## bare (111)-oriented aluminum surface, ordered monolayer of the carboxylic acid C13H10O2 (R-COOH → RCOO* + ½ H2, R = biphenyl-4-yl), 3.63 molecules/nm², 1 per cell
rev-vdW-DF2 results
remark: this kind of calculation missed its lab check; such tilts were far too large
cant angle of the chains from the surface normal: 40 °

## unmodified GaN (10-10) surface, ordered monolayer of the carboxylic acid C13H10O2 (R-COOH → RCOO* + H*, R = biphenyl-4-yl, H* on a surface anion), 3.04 molecules/nm², 1 per cell
rev-vdW-DF2 results
remark: this kind of calculation missed its lab check; such tilts were far too large
cant angle of the chains from the surface normal: 48 °

## bare (0001)-oriented cobalt surface, ordered monolayer of the phosphonic acid C18H39O3P (R-PO(OH)2 → RPO3* + H2, R = octadecyl), 4.76 molecules/nm², 1 per cell
rev-vdW-DF2 results
remark: this kind of calculation missed its lab check; such tilts were far too large
cant angle of the chains from the surface normal: 36 °

## bare tetragonal SrTiO3(001), SrO-ended, ordered monolayer of the carboxylic acid C19H38O2 (R-COOH → RCOO* + H*, R = octadecyl, H* on a surface anion), 3.3 molecules/nm², 1 per cell
rev-vdW-DF2 results
remark: this kind of calculation missed its lab check; such tilts were far too large
cant angle of the chains from the surface normal: 54 °